Simulation summary

ordered Al0.5In1.5SbBi (No. 42) by DFT (r2SCAN) → calculated bandgap energy 0.00 eV
Pb3Hf2ZrO9 (lead hafnium zirconium oxide) (No. 156) by M08-HX → calculated bandgap energy 6.86 eV